DFT results

| Crystal | Case | Functional | Remark | Result |
|---|---|---|---|---|
| cubic Sc2O3 | Mg–vacancy defect pair (Mg_{Sc}–V_{O}), ground-state configuration in each charge state | HSE | not checked against measurements | lowest principal value of the force dipole tensor at defect charge q = +1, Fermi level at the top of the valence band (positive when it dilates the crystal) -2.6 eV; middle principal elastic dipole moment at charge +1, Fermi level at VBM (sign convention: positive expands the crystal) -0.1 eV; highest principal component of the elastic dipole tensor, P_max (charge state +1, Fermi level at the valence band maximum, positive for expansion of the host) 2.1 eV |
| amorphous Al2O3 bearing OH, reconstructed and then loaded with 5.4 HF per square nanometre | recoil ejection of H2O from the surface, 1.136 eV recoil of H2O as a whole along the outward surface normal, no covalent bonds to the surface, O 0.96 Å below the highest atom, 1.11 nm² cell, 0 K, single trajectory | r²SCAN molecular dynamics | may be off, as the trajectory didn't conserve energy well; a learned potential made the glass | potential energy gained by the system at time 155.8 fs 0.93 eV |